First-principles data

Within r²SCAN+rVV10//rev-vdW-DF2, the elementary step HCHO* + * → HCO* + H* on Mo(111) (remark: not checked against measurements) is found to have a reaction energy with each species adsorbed separately of 0.00 eV.

Within HSE06-D3(BJ)//r²SCAN+rVV10, dichlorobis(cyclopentadienyl)hafnium adsorbed on β-Si3N4(0001) with 6.0 OH/nm² and 6.0 NH/nm² (1.50 nm² cell) (remark: not checked against measurements; the slab has a lower form) is found to have a molecular adsorption energy (negative if bound) of -0.89 eV.

the gas-phase reaction [CuI]2 → 2 CuI was studied in ωB97M-V//PBE0-D3(BJ) (remark: not checked against measurements), where its dissociation enthalpy (T = 298 K) equals 223.0 kJ/mol, its Gibbs free energy change of the reaction at 298 K and 1 bar equals 180 kJ/mol, its Gibbs free energy change of the reaction at 500 K and 1 bar equals 150 kJ/mol and its Gibbs free energy change of the reaction at 700 K and 1 bar equals 120 kJ/mol.

Within rev-vdW-DF2, the reaction CH3CHCHCH2* → CH2CHCHCH2* + H* on Rh(111) (remark: not checked against measurements) is found to have a reaction energy with each species adsorbed separately of -0.21 eV.

An inhibitor layer of acetylacetone (enol) (bound by Hacac → C5H7O2* + ½ H2) on clean (111) surface of platinum (1.67 nm² cell) was studied in optB88-vdW//r²SCAN+rVV10 (remark: r2SCAN+rVV10 missed its lab check on layers' densities and losses; the first product reacted further), where its saturation coverage, until sites run out or further molecules gain over 0.9 eV less than the first equals 3.0 molecules per nm².

Within rev-vdW-DF2, an adlayer of SiH3 on the Si termination of TaSi2(10-12) (1.53 nm² cell) is found to have a Φ at 5.2 adsorbates per nm² of 4.41 eV and an average Bader charge per adsorbate at a coverage of 5.2 nm⁻² of -0.21 e.

one Li atom on free-standing monolayer 1H-MoS2 with two S vacancies, one in each face and as close as they can be, at 4% biaxial tension (where it lands) was studied in r²SCAN+rVV10 (remark: this method missed its lab check), where its out-of-plane distance from the center plane of the sheet equals 2.50 Å.

an isolated neutral Sr–Tc atom pair (lowest electronic state found) was studied in scalar-relativistic r²SCAN, where its energy difference ΔE between the second-lowest and lowest electronic configurations found at a separation of 1.8 Å equals 0.41 eV, its energy difference ΔE between the second-lowest and lowest electronic configurations found at a separation of 2 Å equals 0.51 eV, its energy difference ΔE between the second-lowest and lowest electronic configurations found at a separation of 2.2 Å equals 0.66 eV and its energy difference ΔE between the second-lowest and lowest electronic configurations found at a separation of 2.4 Å equals 0.46 eV.

An In atom (bonded to 6 O at 2.11 to 2.39 Å) in amorphous indium-gallium oxide (1:1 In:Ga) (defect-free, quenched sample 4) was studied in HSE06 on r²SCAN geometries (remark: such values missed their lab check, which had only other elements; a learned potential made the glass), where its nuclear quadrupole interaction constant C_Q(¹¹⁵In) equals 60 MHz.

Within ωB97M-V//ωB97X-D3(BJ), the gas-phase dissociative electron attachment e⁻ + IrCp(thf) → IrCp⁻ + THF (thf: tetrahydrofuran) (remark: not checked against measurements; a ground state's spin is unsure) is found to have a thermochemical threshold at 0 K of 0.13 eV.

interstitial H in amorphous InGaZnO4 (cooled at 270 K/ps) (charge +1, as a hydroxyl whose O is bonded to Ga at 1.89 Å, Zn at 2.00 Å, In at 2.48 Å, with the next O 1.56 Å from H) was studied in r²SCAN (remark: a learned potential made the glass; this method's wavenumbers just missed their lab check), where its harmonic wavenumber of the O–H stretching mode equals 2689 cm^-1, its O–H bond distance equals 1.017 Å and its Bader atomic charge of H equals 0.63 e.

Al on the Zr site in zirconium silicate [I41/amd] was studied in r²SCAN, where its no. of unpaired electrons for defect charge +1 equals 0.0, its no. of unpaired electrons for defect charge 0 equals 1 and its no. of unpaired electrons for defect charge -1 equals 0.0.

Within TASK on r²SCAN geometries, ZnO:Al (P6₃mc) with [Al] = 5.9×10²⁰ cm⁻³ (1.39% of Zn sites) (periodic array of neutral dopants, at the undoped r2SCAN lattice, no spin-orbit coupling) (remark: not checked against measurements) is found to have a dopant-induced energy shift of the lowest-lying state split from the valence-band edge of -0.288 eV, a lowest-sublevel spectral weight of the split valence band edge Ev of 12 %, an Ev(doped) − Ev(undoped) for the second-lowest sublevel of the split edge of 0.012 eV and a spectral weight w of the second-lowest-lying state split from the VB edge of 83 %.

the gas-phase dissociative electron attachment e⁻ + InMe2(vinyl) → InMe2⁻ + C2H3 was studied in r²SCAN-D4//ωB97X-D3(BJ) (remark: not checked against measurements), where its thermochemical threshold at 0 K equals 1.60 eV.

An ordered alloy with In on 1 of 2 Ga sites in gallium nitride [P63mc] (wurtzite structure, neutral GaInN2 cell of symmetry P3m1, In fills whole (0001) planes, in tension along [0001], other stresses relaxed) was studied in r²SCAN (remark: on a coarse k-mesh that may miss the band edges), where its bandgap between the highest occupied and lowest unoccupied states at the maximum of the r2SCAN stress–strain curve (zero if the guest species contributes free carriers) equals 0.00 eV.

Within r²SCAN+rVV10, Ge-doped monoclinic ZrO2 (P21/c) with 6.25% of cation sites substituted (clamped to the polar phase's (001) plane at +1% biaxial strain, in its own lowest orientation, one quasi-random Zr30Ge2O64 cell) is found to have a density ρ of 5.845 g/cm^3 and an effective infrared-active mode frequency of 349 cm^-1.

Within LAK on r²SCAN geometries, an O atom (bonded to 1 In and 2 Ga; 3.37 Å from the defect) at an O vacancy (charge +2; the missing O was bonded to 4 Ga; nearest metals Ga at 2.2 Å, Ga at 2.2 Å, Ga at 2.5 Å, Ga at 2.7 Å and Ga at 3.5 Å) in amorphous indium-gallium oxide (1:5 In:Ga) (remark: such values missed their lab check; a learned potential made the glass) is found to have a NQCC C_Q for ¹⁷O of 6.63 MHz.

CH3CHCHC(CH3)O(a) → CH3CCHC(CH3)O(a) + H(a) on the Al-terminated (100) face of RuAl was studied in harmonic transition-state theory on r²SCAN+rVV10//rev-vdW-DF2 (remark: the same calculation in rev-vdW-DF2 missed its lab check on barriers), where its log10(kf/s⁻¹) at 200 °C equals -0.5, its log10(kf/s⁻¹) at 300 °C equals 2.0, its log10(kf/s⁻¹) at 400 °C equals 3.7, its common logarithm of the rate constant of the back reaction in s⁻¹ per site, at 300 °C and unit coverages equals 11.1 and its common logarithm of the reaction probability per molecule striking the surface from the gas at 300 °C equals 0.0.

Within transition-state theory on optB88-vdW//r²SCAN+rVV10, the reaction [C5H6O2]H* + HfCp(NMe2)3 → [C5H6O2]Hf(C5H5)(NMe2)2* + HNMe2 (HfCp(NMe2)3 = (cyclopentadienyl)tris(dimethylamido)hafnium) at a full inhibitor layer of acetylacetone (enol) (bound by Hacac → C5H7O2* + ½ H2; 2.5 per nm²), less one molecule per cell, on bare Ru(0001) (1.57 nm² cell, gas at 10 Pa) (remark: not checked against measurements; with estimated vibrations) is found to have an Arrhenius activation energy at 250 °C, relative to the adsorbed state of 0.07 eV, a lg(k/s⁻¹) for the reaction starting from the adsorbed state, 250 °C of 7.7, a log10 of the backward rate constant (s⁻¹) at 250 °C of 7.6, a lg(k_des/s⁻¹) for gaseous product desorption, T = 250 °C of 12.7 and a log10 γ (γ = reaction probability per collision) at 250 °C of -0.6.

A free-standing 3 nm thick (010) film of nickel monosilicide [Pnma] (18 atomic layers, 300 K, current along [001]) was studied in PBEsol on rescaled r²SCAN geometries (remark: not checked against measurements), where its ballistic conductance per unit width at E − EF = -0.2 eV equals 16.1 G₀/nm, its ballistic conductance per unit width at E − EF = -0.1 eV equals 15.7 G₀/nm, its ballistic conductance per unit width at E − EF = +0.1 eV equals 16.9 G₀/nm and its ballistic conductance per unit width at E − EF = +0.2 eV equals 17.5 G₀/nm.

Within r²SCAN+rVV10, HfO2 (polar orthorhombic, No. 29) doped with La and Nb on 6.25% and 6.25% of the cation sites respectively ((001) film at +2% biaxial strain, one quasi-random Hf28La2Nb2O64 cell) (remark: not checked against measurements) is found to have a tr(ε^S)/3 (static, relative) of 26.5, a static relative permittivity εr along the film normal at constant strain of 26.8, an average high-frequency dielectric constant ε∞ of 4.81, a static relative permittivity εr along the long axis a at constant strain of 21.5, a static dielectric constant along b at fixed strain of 31.1 and a polar-axis (c) static dielectric constant, strain-clamped of 26.8.

Within CCSD(T)//ωB97X-D3(BJ), the gas-phase dissociative electron attachment e⁻ + CH2(SiMe3)2 → (CH3)3SiCHSi(CH3)3⁻ + H (parent molecule: bis(trimethylsilyl)methane) (remark: not checked against measurements) is found to have a thermochemical threshold at 0 K of 2.58 eV.

gaseous CH2tBu (name: neopentyl radical) was studied in CCSD(T)//ωB97X-D3(BJ), where its adiabatic electron affinity EA_ad equals 0.15 eV.

Within BEEF-vdW on rev-vdW-DF2 geometries, an ordered monolayer of the alcohol C8H18O (R-OH → RO* + ½ H2, R = octyl) on pristine (110) facet of W (3.54 molecules per nm², 1 per cell) (remark: this kind of calculation missed its lab check; such changes were mostly too negative) is found to have a WF shift vs. uncoated substrate of -1.86 eV.

the reaction Ir(MeCp)(cod)* → Ir(cyclo[C(CH2)CHCHCHCH])(cod)* + H* on Ir(111) (cod: 1,5-cyclooctadiene) was studied in rev-vdW-DF2 (remark: this method puts whole depositions too far uphill), where its reaction energy with each species adsorbed separately equals -2.85 eV.

Within HSE06 on r²SCAN+rVV10 geometries, layered hexagonal Al0.67Sc0.33N doped with 16.7 cat% Ga, held flat (clamped to the wurtzite phase's (0001) plane at +3% biaxial strain, one quasi-random Al24Sc16Ga8N48 cell) (remark: not checked against measurements) is found to have a top of the valence band relative to that in the wurtzite film after aligning at the anion sites of 0.81 eV and a CBM relative to the wurtzite film's CBM (anion-aligned) of -0.26 eV.

Within r²SCAN+rVV10, a 2-atom nickel nucleus on the clean AlN(10-10) surface (lowest flat-lying form) is found to have a d_min(Ni-Ni) in the cluster of 2.27 Å, a d_min(N_surf) of 1.91 Å, a Bader net charge on the supported cluster (positive = electron-deficient) of -0.25 e, a net Hirshfeld spin moment of the cluster of 2.0 μ_B and an adhesion energy of the cluster to the support, without cluster relaxation energy (positive = attractive) of 4.93 eV.

The etch step (*CH2)2(*O)SiF + HF(g) → (*CH2)(*O)SiF2 + *CH3 (HF breaking the Si-C back bond; CH2 in place of two of the site's O neighbours) on hydroxylated low-cristobalite SiO2(101) with 4.9 non-geminal silanols per nm² (1.63 nm² cell) was studied in rev-vdW-DF2//r²SCAN+rVV10 (remark: r2SCAN+rVV10 missed its lab check on barriers), where its barrier height measured from the adsorbed state equals 2.19 eV, its transition-state energy relative to the separated reactants equals 1.56 eV and its energy barrier for the back reaction equals 2.38 eV.

Within transition-state theory on ωB97M(2)//PBE0-D3(BJ), the gas-phase reaction P(iBu)3 → PH(iBu)2 + Me2C=CH2 (remark: not checked against measurements) is found to have a log10(k∞/s⁻¹) at 200 °C of -21.3, a log10(k∞/s⁻¹) at 300 °C of -15.1 and a log10(k∞/s⁻¹) at 400 °C of -10.8.

A Ga atom (bonded to 5 O at 1.83 to 2.28 Å) in a-Ga2O3 (defect-free, quenched sample 2) was studied in HSE06 on r²SCAN geometries (remark: such values missed their lab check; a learned potential made the glass), where its ⁷¹Ga quadrupole coupling constant (C_Q) equals -15.7 MHz.

Within r²SCAN+rVV10, H2S adsorbed on bare Nb(110) (coverage 0.81 per nm², intact) (remark: at best metastable, as a reacted form is lower in r2SCAN+rVV10) is found to have a net atoms-in-molecules (Bader) charge on the adsorbate of -0.34 e and an adsorbate-induced work function change of -0.52 eV.

Within TASK on r²SCAN+rVV10 geometries, a shorted capacitor of wurtzite Al0.67Sc0.33N (0001) between Al(111) electrodes (12 cation planes thick, ordered alloy with zigzag chains of the rarer cation, fcc Al strained to fit the film, abrupt single-domain model) (remark: not checked against measurements; an electrode reconstructed) is found to have a through-thickness electric field in the film (positive along P, negative against it) of 0.9 MV/cm.